Computed values

r²SCAN predicts that the C_Si substitutional defect at the coincidence interface formed by the Si-terminated (111) surfaces of NiSi2 and zinc-blende SiC (substituting for Si 0.9 Å from the interface plane, one solute atom per 1.13 nm², matched at 9:13 surface cells, rotated by 13.9°, SiC strained by 2.9% and 2.9%) (remark: not checked against measurements; an idealized interface, with no sites tried inside the SiC) has a segregation energy from its most stable form, off the lattice sites beside an empty Si site, in bulk NiSi2 (negative if bound) of -1.32 eV.
r²SCAN predicts that C-for-Si substitution at the Si-terminated NiSi2(111)/Ta-terminated TaN(0001) (WC-type) CSL interface (substituting on the most compressed Si site, one solute atom per 0.88 nm², matched at 7:12 surface cells, rotated by 10.9°, TaN strained by -1% and -1%) (remark: not checked against measurements; an idealized interface, with no sites tried inside the TaN) has a segregation energy from its most stable form, off the lattice sites beside an empty Si site, in bulk NiSi2 (negative if bound) of -0.97 eV.
r²SCAN predicts that C substituting for Si at the coincidence interface of Si-terminated NiSi2(111) with N-terminated TiN(111) (substituting on the most compressed Si site, one solute atom per 0.88 nm², matched at 7:12 surface cells, rotated by 10.9°, TiN strained by -2.8% and -2.8%) (remark: not checked against measurements; an idealized interface, with no sites tried inside the TiN) has a segregation energy from its most stable form, off the lattice sites beside an empty Si site, in bulk NiSi2 (negative if bound) of -0.80 eV.
r²SCAN gives C substituting for Si at the Σ3 (111)[1-10] symmetric tilt grain boundary in fluorite NiSi2 (one solute atom per 0.88 nm²) (remark: not checked against measurements) a segregation energy from its most stable form, off the lattice sites beside an empty Si site, in bulk NiSi2 (negative if bound) (most stable site) of -0.05 eV.